Ta at the Σ19 (116)[1-10] symmetric tilt grain boundary in bcc Mo, substituting for Mo, 3.27 solute atoms per nm² by PBEsol + Landauer transport (remark: the same calculation in r2SCAN missed its lab check on pure metals' clean boundaries; may not be converged) => solute-induced increase in specific grain boundary resistance -0.126 fΩ m², specific resistance 0.694 fΩ m², 1 − T̄ (T̄ = mean electron transmission probability) 46.9 %, specific Landauer conductance (per unit area) 0.6763 ×10¹⁵ S/m²
orthorhombic disilicon dinitride oxide (Cmc2₁, no. 36), copper on the silicon site (Cu_Si), charge -2, spin 1/2, about C1 symmetry, nucleus: Si with 1 O at 1.64 Å and 3 N at 1.65 to 1.74 Å, 2.93 Å from the atom with the most spin by HSE06 (remark: the isotropic part lacks core polarization) => eigenvalue of A(²⁹Si) closest to zero 4.12 MHz, ²⁹Si principal hyperfine coupling constant (intermediate in magnitude) 4.33 MHz, ²⁹Si HF tensor principal value A_ii (largest in magnitude) 5.74 MHz
bare β-Si3N4(0001), F atom (in F4W; bonded to W; one of 3 alike) of reacted WF6 (split into F4W (on N and Si) and 2 × F (on Si)), coverage 0.67 per nm² by PBEsol ΔSCF on r2SCAN+rVV10 geometries (remark: its lab check passed, but had no case like this; the surface is metastable, as it has a lower form; other products may be lower; less sure, as electrons probably drifted into a level that the hole pulls down) => F 1s binding energy (referenced to the vacuum level of the adsorbate-free surface, calibrated to one measured line) 692.20 eV
reaction (MeCp)* → cyclo[C(CH2)CHCHCHCH]* + H* on Rh(211) by harmonic transition-state theory on optB88-vdW//rev-vdW-DF2 (remark: the same calculation in rev-vdW-DF2 missed its lab check on barriers) => log10 of the forward rate coefficient in s⁻¹ at 200 °C 8.5, log10 of the forward rate coefficient in s⁻¹ at 300 °C 9.2, log10 of the forward rate coefficient in s⁻¹ at 400 °C 9.7, log10 of the reverse rate constant in s⁻¹ at 300 °C, per site at unit coverages 6.0